First-principles data

When hexagonal europium beryllium silicide Eu₂BeSi₃ in P6/mmm is calculated with r2SCAN, the maximum local moment m_max is 6.80 μB, the magnetization is 1.37 T, the magnitude of the spin polarization at the Fermi level is 59 % and the E(lowest non-FM order) − E(FM) is 1 meV per magnetic atom. When SrLaCr2As4 in P21/m is calculated with PBE, the maximum local moment m_max is 2.71 μB, the magnetization is 0.00 T, the magnitude of the spin polarization at the Fermi level is 0.0 % and the E(lowest non-FM order) − E(FM) is -260 meV per magnetic atom. We ran r2SCAN on orthorhombic intermetallic Ca₄Y₈Co₅Bi in Immm and found that its maximum local moment m_max is 1.67 μB, its magnetization is 0.00 T, its magnitude of the spin polarization at the Fermi level is 0.0 % and its E(lowest non-FM order) − E(FM) is -25 meV per magnetic atom. We ran r2SCAN on Ni6AuZnN2 in Fm-3m and found that its maximum local moment m_max is 0.07 μB, its magnetization is 0.05 T, its magnitude of the spin polarization at the Fermi level is 31 % and its E(lowest non-FM order) − E(FM) is 1 meV per magnetic atom. We ran r2SCAN on rhombohedral lanthanum cobalt boride LaCo₁₂B₆ in R-3m and found that its maximum local moment m_max is 1.34 μB, its magnetization is 0.59 T and its magnitude of the spin polarization at the Fermi level is 26 %. Experimentally, it has an ordered moment of 0.84 μB (for Co, 2 K, 18h site, conical structure, neutron diffraction) and a saturation moment per atom of 0.285 μB (4 K, at 2 T). When cubic calcium technetium oxide CaTcO₃ in Pm-3m is calculated with r2SCAN, the maximum local moment m_max is 1.44 μB, the magnetization is 0.00 T and the E(lowest non-FM order) − E(FM) is -453 meV per magnetic atom. We ran PBE on monoclinic calcium manganese titanium oxide Ca₂MnTiO₆ in P2₁/c and found that its maximum local moment m_max is 2.33 μB, its magnetization is 0.00 T and its E(lowest non-FM order) − E(FM) is -28 meV per magnetic atom. When cubic calcium copper rhodium oxide CaCu₃Rh₄O₁₂ in Im-3 is calculated with r2SCAN, the maximum local moment m_max is 0.16 μB, the magnetization is 0.06 T and the magnitude of the spin polarization at the Fermi level is 98 %. When La2Co2O5 in Ima2 is calculated with r2SCAN, the maximum local moment m_max is 2.37 μB, the magnetization is 0.00 T and the E(lowest non-FM order) − E(FM) is -87 meV per magnetic atom. We ran r2SCAN on NdCo4B in P6/mmm (remark: 4f moments left out; the magnetic order is undecided) and found that its maximum local moment m_max is 1.97 μB and its magnetization is 0.67 T. As measured, NdCo4B (P6/mmm) has an ordered moment of 2 μB (for Nd, 2 K, 1b site) and a saturation moment per atom of 0.967 μB (CeCo4B type, 4.2 K). When hexagonal yttrium iron iodide YFeI in P6₃/mmc is calculated with r2SCAN+rVV10 (remark: the magnetic order is undecided), the maximum local moment m_max is 1.88 μB, the magnetization is 0.18 T, the magnitude of the spin polarization at the Fermi level is 64 % and the E(lowest non-FM order) − E(FM) is 0.0 meV per magnetic atom. When rhombohedral cobalt iron technetium oxide CoFe₂TcO₆ in R3 is calculated with r2SCAN+U, the maximum local moment m_max is 3.92 μB and the E(lowest non-FM order) − E(FM) is -203 meV per magnetic atom.